With HSE06@PBE, we obtain for the (11$\bar{2}$0) surface plane of rhombohedral AlGaN$_2$ (R3m) (9.4 Å thin film) a calculated smallest direct gap of 3.472 eV. With PBE0@PBE, we obtain for a freestanding sheet of rhombohedral ZnSnS$_2$ (R3m) (2 monolayers) a calculated smallest direct gap of 2.759 eV. With PBEsol, we obtain for cubic tin disulfide (Fd$\bar{3}$m) a calculated smallest direct gap of 1.157 eV. Measurements on SnS2 (CdI2 type (C6), P-3m1) find a smallest direct gap of 2.88 eV (direct transition, optical absorption). Calculations on a freestanding sheet of trigonal magnesium alanate (P$\bar{3}$m1) (3 monolayers) with SCAN yield a calculated smallest direct gap of 5.474 eV. Calculations on trigonal Ga$_5$InP$_3$As$_3$ (P31m) with PW91 yield a calculated smallest direct gap of 0.354 eV. Calculations on α-tin monosulfide (Pnma) with LDA (remark: doubtful: the k-points may have missed a band edge, or a crossing of bands) yield a calculated smallest direct gap of 1.008 eV. Experimentally, SnS (Pnma) has a smallest direct gap of 1.3 eV (orthorhombic, approximate). Calculations on the (11$\bar{2}$0) surface plane of trigonal AlBNP (P3m1) (4.8 Å thin film) with HSE06@PBE yield a calculated smallest direct gap of 2.470 eV. Calculations on SnGeO4 (I41/a) with HSE06@PBE yield a calculated smallest direct gap of 2.549 eV.